DFT results

Crystal, System, Method, Remark, Result
"a-SiOₓ (x = 1.5, Si₄₄O₆₆ model)", "one N2 molecule, at one cell's bottleneck, in a ring of 8 Si and 6 O atoms, centred 2.07 Å from the nearest atom of the undisturbed glass, closest contact N to O 2.44 Å, at the transition state", r2SCAN+rVV10, "the glass is a bond-switching model; the top is approximate, as no saddle converged", total Bader charge of the molecule -0.05 e; guest molecule bond length 1.113 Å; maximum host-atom displacement 0.51 Å; glass strain energy 0.63 eV
SiO₂ glass with six Si atoms per OH group (represented by Si₃₆O₇₅H₆), "one Cl2 molecule, at one cell's bottleneck, in a ring of 11 Si and 11 O atoms, centred 2.07 Å from the nearest atom of the undisturbed glass, closest contact Cl to O 2.68 Å, at the transition state", r2SCAN+rVV10, the glass is a bond-switching model; counted from a lower form of the glass; a lower path may be missing, total Bader charge of the molecule 0.01 e; guest molecule bond length 1.965 Å; maximum host-atom displacement 1.47 Å; glass strain energy 1.39 eV
amorphous Hf2Si2O5N2, "one N2 molecule, at one cell's bottleneck, in a ring of 2 Hf, 4 Si, 2 N and 4 O atoms, centred 1.79 Å from the nearest atom of the undisturbed glass, closest contact N to O 2.28 Å, at the transition state", r2SCAN+rVV10, "a learned potential made the glass; for the intact gas, which may also react with the glass", total Bader charge of the molecule -0.16 e; guest molecule bond length 1.131 Å; maximum host-atom displacement 0.64 Å; glass strain energy 0.95 eV
GeO₂ in the amorphous state, "one N2 molecule, at one cell's lowest site, centred 3.41 Å from the nearest atom of the undisturbed glass, closest contact N to O 3.13 Å, at rest", r2SCAN+rVV10, a learned potential made the glass, total Bader charge of the molecule 0.00 e; guest molecule bond length 1.112 Å; maximum host-atom displacement 0.03 Å; glass strain energy 0.00 eV
"hydrogenated silicon-rich silicon nitride (SRN, a-SiN:H, H atomic fraction 13%) represented by Si₅₂N₅₆H₁₆", "one N2 molecule, at one cell's lowest site, centred 2.54 Å from the nearest atom of the undisturbed glass, closest contact N to H 2.44 Å, at rest", r2SCAN+rVV10, "the glass is a bond-switching model; for the intact gas, which may also react with the glass", total Bader charge of the molecule -0.06 e; guest molecule bond length 1.113 Å; maximum host-atom displacement 0.10 Å; glass strain energy 0.02 eV
"SiO₂ (amorphous, ordinary density, from bond switching)", "one Cl2 molecule, at one cell's bottleneck, in a ring of 7 Si and 7 O atoms, centred 1.94 Å from the nearest atom of the undisturbed glass, closest contact Cl to O 2.66 Å, at the transition state", r2SCAN+rVV10, the glass is a bond-switching model, total Bader charge of the molecule 0.01 e; guest molecule bond length 1.985 Å; maximum host-atom displacement 0.66 Å; glass strain energy 1.10 eV
"a-SiOₓ (x = 1.75, Si₄₀O₇₀ model)", "one NH3 molecule, at one cell's bottleneck, in a ring of 7 Si and 6 O atoms, centred 2.39 Å from the nearest atom of the undisturbed glass, closest contact H to O 2.02 Å, at the transition state", r2SCAN+rVV10, the glass is a bond-switching model, total Bader charge of the molecule 0.01 e; internuclear distance of the longest bond in the molecule 1.021 Å; maximum host-atom displacement 0.32 Å; glass strain energy 0.37 eV
TiSi₂O₆ in the amorphous state, "one NH3 molecule, at one cell's lowest site, centred 2.3 Å from the nearest atom of the undisturbed glass, closest contact H to O 1.78 Å, at rest", r2SCAN+rVV10, a learned potential made the glass; bonds of the glass change; counted from a lower form of the glass, total Bader charge of the molecule 0.09 e; internuclear distance of the longest bond in the molecule 1.027 Å; maximum host-atom displacement 0.60 Å; glass strain energy 0.55 eV